First-principles data

formula & space group & case & functional & theoretical bandgap [eV] \\
\hline
D019 WCo3 & P63/mmc & -1% biaxial strain in the (0001) plane & PBEsol+SOC & 0.00 \\